{"formula": "anion-site Se-doped P21/c monoclinic HfO2 at 3.12% of anion sites", "case": "Hf32O62Se2 periodic cell, no epitaxial constraint, relaxed lattice", "xc": "r2SCAN+rVV10", "mean BEC of Hf [e]": 5.16, "mean BEC of O [e]": -2.61, "mean BEC of Se [e]": -1.73}